DFT results

A (110)-oriented surface of ScHfZn2 (P4/mmm, tetragonal) (6.9 Å thick layer) was studied in r2SCAN+SOC (remark: doubtful: it includes the strain energy of another functional's geometry), where its surface energy σ equals 1.64 J/m².

A (110)-oriented surface of Hf3RhCu2 (P4/mmm, tetragonal) (9.2 Å thick layer) was studied in HSE12 (remark: doubtful: it includes the strain energy of another functional's geometry), where its surface energy σ equals 1.75 J/m².

The (11-20) surface of NiCuSn2 (P-3m1) (8.0 Å film) was studied in MACE-MPA-0 (machine-learned potential), where its surface energy σ equals 0.89 J/m².

A (001)-oriented surface of BaNiSi (Cmce, orthorhombic) (3.8 Å thick layer) was studied in r2SCAN+rVV10, where its surface energy σ equals 1.21 J/m².

The (110) surface of Au4Al3 (I4/mmm) (12.2 Å film) was studied in optB86b-vdW (remark: doubtful: it includes the strain energy of another functional's geometry), where its surface energy σ equals 0.88 J/m².

A (001)-oriented surface of BeP2 (P2_1/c, monoclinic) (10.3 Å thick layer) was studied in DFT-r2SCAN, where its surface energy σ equals 1.18 J/m².

Within SevenNet-l3i5 (machine-learned potential), a (101)-oriented surface of CoPt (I4_1/amd, tetragonal) (10.0 Å thick layer) is found to have a surface energy σ of 2.46 J/m².

A (100)-oriented surface of BaMgBiH (P4/nmm, tetragonal) (9.4 Å thick layer) was studied in r2SCAN+D3(BJ), where its surface energy σ equals 0.75 J/m².

Within DFT (LDA), a (100)-oriented surface of TiNi2Al5 (I4/mmm, tetragonal) (3.9 Å thick layer) (remark: doubtful: it includes the strain energy of another functional's geometry) is found to have a surface energy σ of 2.09 J/m².

Within DFT-HSE06, a (110)-oriented surface of Sc5Ru4Au (P4/mmm, tetragonal) (6.8 Å thick layer) (remark: doubtful: it includes the strain energy of another functional's geometry) is found to have a surface energy σ of 2.04 J/m².

Within DFT-PBEsol, a (001)-oriented surface of Ti8In (I4/mmm, tetragonal) (5.9 Å thick layer) is found to have a surface energy σ of 1.85 J/m².

The (10-11) surface of AlB2-type YB2 (P6/mmm) (15.9 Å film) was studied in DFT-PBEsol, where its surface energy σ equals 1.91 J/m².

A (100)-oriented surface of arsenopyrite-type RhP2 (P2_1/c, monoclinic) (5.3 Å thick layer) was studied in rSCAN (remark: doubtful: it includes the strain energy of another functional's geometry), where its surface energy σ equals 1.22 J/m².

Within DFT (LDA), a (10-10)-oriented surface of Cs2CaCdI6 (P-3m1, trigonal) (14.3 Å thick layer) (remark: doubtful: it includes the strain energy of another functional's geometry) is found to have a surface energy σ of 0.11 J/m².

Within DFT-r2SCAN, the (001) surface of NbRh (P21/m) (9.7 Å film) is found to have a surface energy σ of 2.26 J/m².

Within MS-PBEl, the (010) surface of GaAlS2Se (Cm) (11.2 Å film) (remark: doubtful: it includes the strain energy of another functional's geometry) is found to have a surface energy σ of 0.27 J/m².

Within DFT-r2SCAN, the (11-20) surface of In3AlSb4 (P3m1) (11.3 Å film) is found to have a surface energy σ of 0.39 J/m².

Within DFT-r2SCAN, a (010)-oriented surface of YBiO4 (C2/c, monoclinic) (11.0 Å thick layer) is found to have a surface energy σ of 1.43 J/m².

A (11-20)-oriented surface of rhombohedral BaBiO3 (6.2 Å thick layer) was studied in DFT-PBEsol, where its surface energy σ equals 0.67 J/m².

Within DFT-PBEsol, a (100)-oriented surface of TaWN (P4/nmm, tetragonal) (9.2 Å thick layer) is found to have a surface energy σ of 3.66 J/m².

A (11-20)-oriented surface of PtCoGe (P3m1, trigonal) (4.0 Å thick layer) was studied in BEEF-vdW (remark: doubtful: it includes the strain energy of another functional's geometry), where its surface energy σ equals 1.09 J/m².

A (001)-oriented surface of LaZnGa3 (P2_1/m, monoclinic) (22.8 Å thick layer) was studied in DFT-HSE06 (remark: doubtful: it includes the strain energy of another functional's geometry), where its surface energy σ equals 0.94 J/m².

A (110)-oriented surface of CsInBr3 (P-1, triclinic) (8.4 Å thick layer) was studied in DFT-PBEsol, where its surface energy σ equals 0.24 J/m².

A (10-10)-oriented surface of BaCa3Pd (P6_3/mmc, hexagonal) (14.1 Å thick layer) was studied in vdW-DF2 (remark: doubtful: it includes the strain energy of another functional's geometry), where its surface energy σ equals 0.35 J/m².